Computed values

With r2SCAN + spin-orbit coupling, we obtain for intermetallic Li2AuIn (F-43m) (crystal structure from r2SCAN) an average Fermi velocity of 11.2 ×10⁵ m/s. With r2SCAN, we obtain for titanium rhenium silicide (TiReSi) (P-62m) (crystal structure from r2SCAN) an average Fermi velocity of 3.86 ×10⁵ m/s. With HSE06, we obtain for calcium palladium germanide (Ca2Pd2Ge) (Fdd2) (crystal structure from r2SCAN, cell edges c, a, b in order of increasing length) an average Fermi velocity of 3.98 ×10⁵ m/s. Calculations on Ti2CdC MAX phase (crystal structure from r2SCAN) with r2SCAN + spin-orbit coupling yield an average Fermi velocity of 5.03 ×10⁵ m/s.